B3LYP-D4/C-PCM predicts that the first transition state in the aqueous cleavage of the Si-O bond of Si(OH)3-OH by HF (2 further explicit waters, etchant at 1 mol/L, associative path; at this point: Si-F forms and 2 H transfers) has an internuclear distance of the scissile Si–O bond to the leaving group of 1.672 Å, an imaginary frequency magnitude of 190 cm-1, a bond-forming Si–F distance of 2.116 Å and an angle of the bond being formed to the leaving-group bond of 82 deg. B3LYP-D4/C-PCM predicts that the third transition state (TS3) on the pathway in which H2F3⁻ attacks SiF3-OSi(OH)3 (a cluster representing SiO2) in water and cleaves its Si–O bond (3 further explicit waters, etchant at 1 mol/L, associative path; at this point: H transfer) has an internuclear distance of the scissile Si–O bond to the leaving group of 1.849 Å and an imaginary frequency magnitude of 517 cm-1. ωB97X-D3(BJ) gives the gas-phase reaction SiCl(CH3)3 + SiH3OH → Si(CH3)3(OSiH3) + HCl (second reactant: a molecular model of a lone silanol, in its smallest model; surface modeled: silica) an interatomic distance R(Si-O) of the newly created bond in the first product of 1.66 Å, a first-product Mayer bond order for the newly created Si–O bond of 1.06, a Hirshfeld atomic charge of the silicon at the reaction centre in the first product of 0.46 e, a new H–Cl bond length in the second product of 1.28 Å and a H–Cl Mayer bond order in the second product (new bond) of 0.99. B3LYP-D4/C-PCM predicts that the third transition state in the aqueous cleavage of the Si-O bond of Si(OSiH3)(OH)2-OSiH3 (a cluster model of SiO2) by HF with HCl (3 further explicit waters, etchant at 1 mol/L, its parts already together, associative path; at this point: H transfer) has an internuclear distance of the scissile Si–O bond to the leaving group of 1.862 Å and an imaginary frequency magnitude of 449 cm-1. B3LYP-D4/C-PCM predicts that the transition state in the aqueous cleavage of the Si-O bond of Si(CH3)3-OSiH3 (a cluster model of a low-k organosilicate) by HCl (3 further explicit waters, etchant at 1 mol/L, its parts already together, direct path with no adduct; at this point: Si-Cl forms, Si-O breaks and 2 H transfers) has an internuclear distance of the scissile Si–O bond to the leaving group of 1.998 Å, an imaginary frequency magnitude of 95 cm-1, a bond-forming Si–Cl distance of 2.576 Å and an angle of the bond being formed to the leaving-group bond of 176 deg. B3LYP-D4/C-PCM predicts that the third transition state in the aqueous cleavage of the Si-O bond of Si(OH)2-O in the ring Si(OH)2O(SiH2O)4 (a cluster model of SiO2) by water (3 further explicit waters, in pure water, associative path; at this point: H transfer) has an internuclear distance of the scissile Si–O bond to the leaving group of 1.888 Å and an imaginary frequency magnitude of 537 cm-1. B3LYP-D4/C-PCM gives the third transition state in the aqueous cleavage of the Si-O bond of Si(OSiH3)3-OH (a cluster model of SiO2) by two HF (3 further explicit waters, etchant at 1 mol/L, its parts already together, associative path; at this point: Si-O breaks) an internuclear distance of the scissile Si–O bond to the leaving group of 2.283 Å and an imaginary frequency magnitude of 114 cm-1. B3LYP-D4/C-PCM gives the intermediate in the aqueous cleavage of the Si-O bond of Si(CH3)3-OSi(OH)3 (a cluster model of a silylated oxide or low-k film) by F⁻ with NH4⁺ (3 further explicit waters, etchant at 1 mol/L, its parts already together, associative path; at this point: adduct) an internuclear distance of the scissile Si–O bond to the leaving group of 1.860 Å, a d(Si–F) of the new bond of 1.952 Å and an angle between the newly bound group and the leaving group at the reaction center of 174 deg.